Computed values

Pd₂Bi [Cmc2₁], (010) surface, 18.2 Å film | DFT (PBEsol) | E_vac − E_F 4.41 eV
VCr7 [I4/mmm], (100) surface, 10.0 Å film | HSE06 hybrid DFT | E_vac − E_F 4.83 eV
Hf₂InN [R3m], (11-20) surface, 6.4 Å film | r²SCAN+SOC | E_vac − E_F 3.44 eV
TaRuCoGa [F-43m], (110) surface, 6.4 Å film | HISS (remark: doubtful) | E_vac − E_F 4.51 eV
LuAu₄ [I4/m], (100) surface, 9.9 Å film | DFT-LDA | E_vac − E_F 5.02 eV
AmP [Fm-3m], (110) surface, 10.0 Å film | PBEsol+D4 | E_vac − E_F 3.27 eV
Hf₂TaSn₂Se₁₀ [C2/m], two-dimensional structure, 1 layer | rVV10 | E_vac − E_F 5.58 eV
V₂NiCu [P4/mmm], (110) surface, 5.3 Å film | r2SCAN meta-GGA | E_vac − E_F 4.25 eV
ScTi₃In₃ [P6₃/m], (0001) surface, 9.4 Å film | HISS | E_vac − E_F 4.19 eV
Ni₅Si [Pmmn], (010) surface, 10.9 Å film | DFT (PBEsol) | E_vac − E_F 4.65 eV
HfZr₂Ag [P4/mmm], (110) surface, 6.7 Å film | r²SCAN+D3(BJ)-ATM | E_vac − E_F 3.87 eV
UCoP2 [P4/nmm], (100) surface, 7.3 Å film | SCAN+rVV10 (remark: doubtful) | E_vac − E_F 4.07 eV
SbVS4 [P2/m], sheet, 3 layers | rev-vdW-DF2 | E_vac − E_F 5.88 eV
Ni₂Si [Pmmn], (010) surface, 5.6 Å film | r2SCAN meta-GGA | E_vac − E_F 4.98 eV [experiment: Ni2Si (Pnma): work function 4.94 eV]
BaSr₄Ca [P4/mmm], (110) surface, 13.3 Å film | DFT (PBEsol) (remark: doubtful: this method may have relaxed the cell to another structure than the given one) | E_vac − E_F 2.54 eV
TaNbN [P2₁/m], (010) surface, 7.7 Å film | DFT (PBEsol) | E_vac − E_F 3.68 eV
Sr₂Pt₂Sn [C2/c], (100) surface, 9.8 Å film | HISS | E_vac − E_F 2.67 eV
Nb2AuC [R3m], (11-20) surface, 9.4 Å film | BLYP | E_vac − E_F 2.83 eV
PtAu₃In₂ [C2/m], (100) surface, 19.0 Å film | HISS | E_vac − E_F 4.50 eV
MnCu₄In [P6₃mc], (10-10) surface, 4.2 Å film | HSE06 hybrid DFT | E_vac − E_F 4.11 eV
Sb4Se3Te3 [Immm], (100) surface, 8.5 Å film | r2SCAN meta-GGA (remark: doubtful) | E_vac − E_F 4.67 eV
Zr₃Fe₂Rh, (110) thin film, about 9 Å thick ({110} on the underlying cubic axes), with Ni for the outermost Fe | DFT (PBEsol) | E_vac − E_F 3.81 eV
Ba₂Au [Fd-3m], (001) surface, 9.9 Å film | v2-sregTM | E_vac − E_F 2.51 eV
TiCuAl [P-6m2], (11-20) surface, 4.2 Å film | DFT (PBEsol) | E_vac − E_F 4.44 eV
TiRuSi [Pnma], (010) surface, 5.9 Å film | DFT (PBEsol) | E_vac − E_F 4.58 eV
β-PtO2 [Pnnm], (100) surface, 8.9 Å film | r²SCAN+D3(BJ) | E_vac − E_F 6.84 eV
CaPt₃P [I4mm], (100) surface, 6.0 Å film | HSEsol+SOC | E_vac − E_F 4.21 eV
MgYPd4Sn2 [R-3m], (11-20) surface, 4.6 Å film | r²SCAN+D3(BJ)-ATM | E_vac − E_F 3.56 eV
Rh₄NiIn₅ [P4/mmm], (110) surface, 6.6 Å film | HSEsol | E_vac − E_F 4.56 eV
CaZr₄Zn₅ [P4/mmm], (101) surface, 9.9 Å film | HSEsol | E_vac − E_F 3.66 eV
Mg₃RhPt₂ [P-3m1], (10-10) surface, 3.8 Å film | HSE06 hybrid DFT | E_vac − E_F 3.45 eV
CoAu5, (101) film, about 11 Å thick ({331} on the underlying cubic axes), with Ag for the outermost Au | r2SCAN meta-GGA | E_vac − E_F 4.39 eV